Computed values

trigonal Zr2PS2 (P-3m1, no. 164); rev-vdW-DF2; E_f -1.54 eV atom⁻¹
Ba3UO6 (R-3), temperature: 300; Boltzmann equation in PET-OMat, on a structure that the potential relaxed and DFT didn't; off-diagonal share of the lattice thermal conductivity at 300 K in an MLIP-based BTE calculation 10 %; 4-phonon scattering normalised by total scattering for heat-transporting modes at 300 K (phonon Boltzmann equation, MLFF) 5 %; mean free path above which phonons carry half of the heat at 300 K (Boltzmann transport, machine-learned potential) 49.2 nm
orthorhombic LiCa2NiN2 (Pmmm, no. 47); r²SCAN; theoretical density 3.18 g/cc; formation energy ΔEcp relative to the most competing phases -11 meV per atom; cohesive energy (E_coh) 4.11 eV atom⁻¹
ScInPb2 (P4/mmm); r2SCAN+rVV10; magnetic moment 0.00 μB per atom
hexagonal MoSi2P4 (P63/mmc, no. 194); an independent-particle absorption spectrum (r2SCAN+rVV10, shifted to HSE06's gap); optical anisotropy Δn (589 nm) 0.040; index of refraction at 589 nm 3.72; calculated optical absorption edge minus bandgap 0.05 eV
rhombohedral KZn4P3 (R-3m, no. 166); r2SCAN+rVV10; theoretical density 4.16 g/cc; formation energy ΔEcp relative to the most competing phases -3 meV per atom; cohesive energy (E_coh) 2.68 eV atom⁻¹
tetragonal BaAg2SnSb (I4mm, no. 107); GGA-PBEsol; cell volume per atom 26.2 A^3/atom
ThAl2 (P6/mmm); GGA-PBEsol; electrical resistivity of a square nanowire 8 nm wide at 300 K (with SOC) 75.4 μΩ cm